Calculated properties

crystal; case; functional; remark; result
isolated neutral Tc–Ta diatomic system; different orbitals for different spins, lowest state found; scalar-relativistic Hartree-Fock; unlike r2SCAN's; difference between the numbers of majority- and minority-spin electrons at 0.4 Å 4
isolated neutral Nb–Rh diatomic system; different orbitals for different spins, lowest state found; scalar-relativistic Hartree-Fock; unlike r2SCAN's; "difference between the numbers of majority- and minority-spin electrons at 0.4 Å 4; difference between the numbers of majority- and minority-spin electrons at 0.45 Å 4; difference between the numbers of majority- and minority-spin electrons at 0.7 Å 4; difference between the numbers of majority- and minority-spin electrons at 1.1 Å 4; difference between the numbers of majority- and minority-spin electrons at 1.3 Å 0.00"
isolated neutral Cl–Pb diatomic system; different orbitals for different spins, lowest state found; scalar-relativistic r²SCAN; -; difference between the numbers of majority- and minority-spin electrons at 2.2 Å 1
isolated neutral He–Co diatomic system; different orbitals for different spins, lowest state found; scalar-relativistic r²SCAN; -; "difference between the numbers of majority- and minority-spin electrons at 0.05 Å 1; difference between the numbers of majority- and minority-spin electrons at 0.07 Å 1; difference between the numbers of majority- and minority-spin electrons at 0.1 Å 1; difference between the numbers of majority- and minority-spin electrons at 0.125 Å 1; difference between the numbers of majority- and minority-spin electrons at 0.15 Å 1; difference between the numbers of majority- and minority-spin electrons at 0.2 Å 1"
an isolated pair of neutral He and Al atoms; lowest electronic state found, spin-unrestricted; scalar-relativistic r²SCAN; -; "difference between the numbers of majority- and minority-spin electrons at 0.05 Å 3; difference between the numbers of majority- and minority-spin electrons at 0.07 Å 3; difference between the numbers of majority- and minority-spin electrons at 0.1 Å 3; difference between the numbers of majority- and minority-spin electrons at 0.125 Å 3; difference between the numbers of majority- and minority-spin electrons at 0.15 Å 3; difference between the numbers of majority- and minority-spin electrons at 0.2 Å 3"
isolated neutral Mn–Xe diatomic system; different orbitals for different spins, lowest state found; scalar-relativistic r²SCAN; -; "difference between the numbers of majority- and minority-spin electrons at 3.5 Å 5; difference between the numbers of majority- and minority-spin electrons at 3.75 Å 5"
isolated neutral Ru–I diatomic system; different orbitals for different spins, lowest state found; scalar-relativistic r²SCAN; -; "difference between the numbers of majority- and minority-spin electrons at 0.35 Å 3; difference between the numbers of majority- and minority-spin electrons at 0.4 Å 3; difference between the numbers of majority- and minority-spin electrons at 0.45 Å 3; difference between the numbers of majority- and minority-spin electrons at 0.6 Å 1; difference between the numbers of majority- and minority-spin electrons at 0.7 Å 3; difference between the numbers of majority- and minority-spin electrons at 0.8 Å 1"
isolated neutral Be–K diatomic system; different orbitals for different spins, lowest state found; scalar-relativistic MP2; unlike r2SCAN's; "difference between the numbers of majority- and minority-spin electrons at 0.7 Å 1; difference between the numbers of majority- and minority-spin electrons at 1.1 Å 1; difference between the numbers of majority- and minority-spin electrons at 1.2 Å 1; difference between the numbers of majority- and minority-spin electrons at 1.6 Å 1"
isolated neutral Y–Mo diatomic system; different orbitals for different spins, lowest state found; scalar-relativistic PBE0; unlike r2SCAN's; difference between the numbers of majority- and minority-spin electrons at 0.35 Å 3
an isolated pair of neutral Al atoms; lowest electronic state found, spin-unrestricted; scalar-relativistic ωB97M-V; unlike r2SCAN's; "difference between the numbers of majority- and minority-spin electrons at 0.15 Å 0.00; difference between the numbers of majority- and minority-spin electrons at 0.7 Å 0.00"
isolated neutral I–Ta diatomic system; different orbitals for different spins, lowest state found; scalar-relativistic CCSD(T); "less sure, as one determinant describes the pair poorly; unlike r2SCAN's"; "difference between the numbers of majority- and minority-spin electrons at 2 Å 2; difference between the numbers of majority- and minority-spin electrons at 2.4 Å 2"
isolated neutral Ne–Ne diatomic system; different orbitals for different spins, lowest state found; scalar-relativistic ωB97M-V; unlike r2SCAN's; "difference between the numbers of majority- and minority-spin electrons at 0.35 Å 0.00; difference between the numbers of majority- and minority-spin electrons at 0.4 Å 0.00"